Calculated properties

Rb5Cu5O8(O2)2(1 0 -1) slab (C2/m, #12) by r2SCAN+U → surface energy 0.2 J/m2
tetragonal platinum monosulfide(1 1 2) slab by DFT-r2SCAN → surface energy 1.1 J/m2
Rh6Sn5Bi (P21/m), (011) surface by DFT-r2SCAN → surface energy 1.3 J/m2
Al2HfTi5N9H2 (P3m1), (0001) surface by DFT-r2SCAN → surface energy 0.0 J/m2
ZnCoS2(1 0 1) slab (P-4m2, #115) by DFT-r2SCAN (remark: may be polar) → surface energy 0.8 J/m2
ThMnB4 (Pbam), (010) surface by DFT-r2SCAN → surface energy 2.4 J/m2
BaBeSi(10-12) slab (P63/mmc, #194) by DFT-r2SCAN → surface energy 0.7 J/m2
Bi2TeS2(0001) slab (R3m, #160) by r2SCAN+rVV10 → surface energy 0.2 J/m2
Ru2VSi(1 1 0) slab (P4/mmm, #123) by DFT-r2SCAN → surface energy 2.1 J/m2
NiSn2 (Fm-3m), (111) surface, no spin by DFT-r2SCAN → surface energy 0.7 J/m2
V2Mo3H(1 0 2) slab (I-4m2, #119) by DFT-PBEsol → surface energy 3.1 J/m2
Cs2AuH2I(2 1 0) slab (P4/mmm, #123) by r2SCAN+rVV10 → surface energy 0.3 J/m2
neodymium aluminate(01-18) slab (R-3c, #167) by r2SCAN+rVV10 → surface energy 2.0 J/m2
K6Mg3As4S14(1 0 0) slab (I213, #199) by DFT-r2SCAN (remark: perhaps lowered by a distortion) → surface energy 0.5 J/m2
monoclinic aluminium niobate(4 0 -1) slab by DFT-r2SCAN → surface energy 0.9 J/m2
pyrochlore lanthanum hafnium oxide(3 3 1) slab (Fd-3m, #227) by DFT-r2SCAN (remark: may be polar) → surface energy 1.4 J/m2
AlGeO2N(0 1 0) slab (Cc, #9) by DFT-r2SCAN → surface energy 1.9 J/m2
Ag3TaS4(3 1 0) slab (Pnma, #62) by r2SCAN+rVV10 (remark: perhaps lowered by a distortion) → surface energy 0.3 J/m2
Sr4Hf3Si(BO3)8(11-23) slab (R-3, #148) by DFT-r2SCAN → surface energy 1.0 J/m2
Cd3InAsS3(11-21) slab (P3m1, #156) by r2SCAN+rVV10 → surface energy 0.7 J/m2
SrPd2Al2(1 1 3) slab (P4/nmm, #129) by DFT-r2SCAN → surface energy 1.1 J/m2
Ga2Te3 (Cc), (110) surface by r2SCAN+rVV10 (remark: may be polar) → surface energy 0.5 J/m2
Bi4In8Ga4O21(1 0 -2) slab (Cm, #8) by DFT-PBEsol → surface energy 0.9 J/m2
cesium aluminate(3 3 1) slab (Fd-3m, #227) by DFT-r2SCAN → surface energy 1.1 J/m2